{"compound": "reactant complex of the gas-phase ligand exchange SiHCl3 + Al(N(CH3)2)3 → SiHCl2N(CH3)2 + Al(N(CH3)2)2Cl", "system": "spin multiplicity 1", "method": "ωB97X-D3(BJ)", "Al-Cl internuclear distance for the bond formed in going from reactants to products [angstrom]": 3.66, "Mayer bond order (MBO) of the Al–Cl bond created during the reaction": 0.03}
{"compound": "exit-channel complex of the gas-phase NiCl₂ + Al(CH₃)₃ → Ni(CH₃)Cl + Al(CH₃)₂Cl ligand exchange", "system": "multiplicity = 3", "method": "ωB97X-D3(BJ)", "Al-Cl internuclear distance for the bond formed in going from reactants to products [angstrom]": 2.30, "Mayer bond order (MBO) of the Al–Cl bond created during the reaction": 0.60}
{"compound": "reactant complex of the gas-phase ligand exchange AlCl3 + Al(N(CH3)2)3 → Al(N(CH3)2)Cl2 + Al(N(CH3)2)2Cl", "system": "spin multiplicity 1", "method": "ωB97X-D3(BJ)", "Al–Cl separation for the bond that undergoes scission in the reaction [angstrom]": 2.12, "Al–Cl Mayer BO (bond cleaved in the reaction)": 1.04, "Al–N separation for the bond that undergoes scission in the reaction [angstrom]": 1.81, "Al–N Mayer BO (bond cleaved in the reaction)": 0.98, "Al-N internuclear distance for the bond formed in going from reactants to products [angstrom]": 3.33, "Mayer bond order (MBO) of the Al–N bond created during the reaction": 0.04}
{"compound": "intermediate in the gas-phase formation of Co(CH₃)Cl and Al(CH₃)₂Cl from CoCl₂ and Al(CH₃)₃ via ligand exchange", "system": "quartet, with both the old and the new bonds", "method": "ωB97X-D3(BJ)", "Al-Cl internuclear distance for the bond formed in going from reactants to products [angstrom]": 2.27, "Mayer bond order (MBO) of the Al–Cl bond created during the reaction": 0.68}
{"compound": "gaseous AlCl(OtBu)", "system": "name: (tert-butoxo)chloroaluminium", "method": "ωB97X-D3(BJ)", "d(Al–Cl) [angstrom]": 2.120, "d(Al–O) [angstrom]": 1.678, "angle subtended at Al by Cl and O [deg]": 121}
{"compound": "gaseous AlCl2(StBu)", "system": "name: (tert-butanethiolato)dichloroaluminium", "method": "ωB97X-D3(BJ)", "centre-to-ligand Al–Cl distance [angstrom]": 2.085, "d(Al–S) [angstrom]": 2.140, "Cl–Al–Cl interatomic angle [deg]": 117, "smallest ∠(Cl–Al–S) [deg]": 116, "largest Cl–Al–S bond angle [deg]": 127}